{"formula": "La₃InO₆", "sg": "R3̄", "xc": "DFT (r2SCAN)", "formation energy from the elements [eV per atom]": -3.21}
{"formula": "Zr₃Si₅ contact to 3 × 10²⁰ cm⁻³ doped Si with 1/3 monolayer of Be in atomic plane 2", "xc": "DFT (PBEsol)", "separation work [J m⁻²]": 2.71}
{"formula": "CsYHgSe3", "sg": "Cmcm", "xc": "r²SCAN+rVV10", "crystal density [g/cm^3]": 5.91, "energy relative to competing phases [meV per atom]": -12, "cohesive energy [eV per atom]": 3.79, "experiment": "density 5.954 g/cm³ (orthorhombic, calculated from X-ray cell)"}
{"formula": "LaNBr", "sg": "C2/m", "xc": "hybrid DFT (HSE06)", "computed direct gap E_g^dir [eV]": 1.33}
{"formula": "TiN/10 ML AlN/GaN under −1.3% strain with In in channel plane 2", "xc": "DFT (PBEsol)", "remark": "planes in order from the GaN", "two-dimensional carrier density n_2D [10¹²/cm²]": 21.8, "φ_b,mean [eV]": 1.87, "lowest buckling distance among the nitride planes [Å]": 0.58, "2DEG depth [Å]": 3.59, "subband level spacing ΔE_sub [eV]": 0.962}
{"formula": "Tl₂ZnSiO₄", "sg": "R3", "xc": "hybrid DFT (HSE06)", "computed band gap E_g [eV]": 3.36}
{"formula": "MgO supercell with 2 extra B, 1 extra C, 1 extra O and 2 missing Mg (net charge +1, structure 209149)", "xc": "Our DFT code (PBEsol)", "E − E_initial [eV]": -3.74}
{"formula": "Bi₂ThO₅", "sg": "R3̄m", "xc": "DFT (r2SCAN)", "net magnetic moment μ [μ_B/atom]": 0.00}
{"formula": "Pd on Pd(100), at 380 K and 0.2 ML/s", "xc": "VASP (PBE)", "adatom diffusion barrier on a flat terrace [eV]": 0.737, "step-down diffusion barrier [eV]": 0.901, "log₁₀(N_isl/cm⁻²)": 12.97, "bare area fraction of the seed at θ = 1 ML [%]": 29.8, "atoms embedded in the seed layer by exchange [%]": 0.0}
{"formula": "cancrinite-type SiO₂ at 4 bar and 385 K", "case": "N₂ containing 10% CF₄, depressurized to 0.02 bar", "xc": "VASP (rev-vdW-DF2)", "working capacity [mmol/g]": 0.327}
{"formula": "macedonite (PbTiO₃)", "xc": "DFT (r2SCAN)", "crystal density [g/cm^3]": 7.60, "energy relative to competing phases [meV per atom]": -27, "cohesive energy [eV per atom]": 5.75, "experiment": "density 7.82 g/cm³ (macedonite, tetragonal perovskite)"}
{"formula": "LiAgO₂", "sg": "Cmme", "xc": "DFT (r2SCAN)", "net magnetic moment μ [μ_B/atom]": 0.00}
{"formula": "K₂Tl₁₀U₃O₁₅", "sg": "C2/m", "xc": "DFT (r2SCAN)", "computed band gap E_g [eV]": 1.57}
{"formula": "Sr₂CuO₂Br", "sg": "R3̄m", "xc": "DFT (r2SCAN)", "crystal density [g/cm^3]": 4.36, "energy relative to competing phases [meV per atom]": -5, "cohesive energy [eV per atom]": 4.70}
{"formula": "Cr3+-doped K₂NaAlF₆ compressed to 8 GPa", "xc": "embedded-cluster CASCI(3,5) on r²SCAN orbitals", "²E energy [eV]": 1.961, "Stokes shift of the ⁴T_2 state [eV]": 0.297, "photon energy of the emitted light [eV]": 1.770}
{"formula": "ThOsIrSi₂", "sg": "P4/nmm", "xc": "DFT (r2SCAN)", "crystal density [g/cm^3]": 12.81, "energy relative to competing phases [meV per atom]": 19, "cohesive energy [eV per atom]": 7.06, "electronic DOS g(E_F) [per eV per atom]": 0.47}